Computed values

Formula	Symmetry	System	Theory	Remark	Result
Al1 Ni8	No. 139	(001) facet, thickness t = 5.2 Å	DFT-PBEsol	-	electron work function 5.00 eV
S3 Sr1	No. 41	(010) facet, thickness t = 16.1 Å	DFT (LDA)	-	electron affinity (EA) 3.93 eV
TaCrN	P31m	(10-10) surface, 13.1 Å film	r²SCAN+rVV10	doubtful: it includes the strain energy of another functional's geometry	surface energy γ 2.60 J m⁻²
RbAlS2	Ama2	(110) surface, 5.2 Å film	N12	-	electron affinity (EA) 2.18 eV